rev-vdW-DF2 gives the decomposition of MoO₂N* to MoO₂* + N* on the Mo/N-terminated (001) surface of β-Mo₂N a d(Mo–N) at the transition state for the bond being cleaved of 2.71 Å, a ν_imag of the transition state (magnitude, slab frozen) of 77 cm^-1, a net charge on the adsorbate at the saddle point (Bader partitioning) of -1.84 e and a ZPE difference between transition state and initial state of -0.04 eV.